| Compound | Symmetry | Functional | Magnetic moment per atom [μ_B/atom] |
|---|---|---|---|
| ordered PbCd0.5Zn0.5Br4 | I-4 | r²SCAN+rVV10 | 0.00 |